r2SCAN+rVV10 predicts that a free-standing θ-Al2O3(001) slab (C2/m) with 6 cation layers (indexed using lattice parameters 11.8, 2.9 and 5.6 Å, 2×1 simulation cell, 2 NH3 per 34 Å² added to each of the two surfaces) (remark: not checked against measurements) has an average M–NH2 bond length for surface NH2 coordinated to 1 cation of 1.84 angstrom, an average Bader charge per surface NH2 with 1 cation neighbor of -0.76 e, a mean cation–O bond length for 3-coordinate O at the surface of 1.78 angstrom, a mean Bader charge qB of μ_3-O at the surface of -1.66 e, a mean cation–O bond length for 4-coordinate O at the surface of 1.93 angstrom and a mean Bader charge qB of μ_4-O at the surface of -1.68 e. r2SCAN+rVV10 predicts that a T-phase (P42/nmc) ZrO2 (100) film with 8 layers of metal ions and vacuum on both sides (top and bottom surfaces each with 1 NH3 added per 37 Å², Miller indices of the 3.6 × 3.6 × 5.2 Å cell) (remark: not checked against measurements; it may have no barrier to the lower form; sensitive to the arrangement of H; only metastable) has a ⟨d(NH2–cation)⟩ for NH2 bound to 1 cation (lower-vacuum-level surface) of 2.12 angstrom, an average partial charge (Bader) on NH2 attached to 1 cation on the face where the vacuum level is lower of -0.62 e, an average bond length of 3-fold coordinated O at the surface with the lower vacuum level of 2.12 angstrom, a mean Bader charge on O atoms coordinated by 3 cations on the lower-vacuum-level face of -1.31 e, a mean bond length of OH with 2 nearest-neighbour cations at the face of lower vacuum energy of 2.21 angstrom and a ⟨q_Bader⟩ for OH coordinated by 2 cations on the lower-E_vac surface of -0.73 e. r2SCAN+rVV10 gives a T-phase (P42/nmc) Hf0.5Zr0.5O2 (112) film with 8 layers of metal ions and vacuum on both sides (orientation given in the axes of a 3.6 × 3.6 × 5.2 Å cell, Hf planes alternating with Zr planes, 3 NH3 per surface, in-plane cell area 37 Å²) (remark: not checked against measurements; it may have no barrier to the lower form; only metastable) an average M–NH2 bond length for surface NH2 coordinated to 1 cation of 2.13 angstrom, an average Bader charge per surface NH2 with 1 cation neighbor of -0.65 e, a ⟨q_Bader⟩ of surface NH3 not bound to cations of 0.01 e, an average M–NH3 bond length for surface NH3 coordinated to 1 cation of 2.38 angstrom, an average Bader charge per surface NH3 with 1 cation neighbor of 0.05 e and a mean cation–O bond length for 3-coordinate O at the surface of 2.12 angstrom.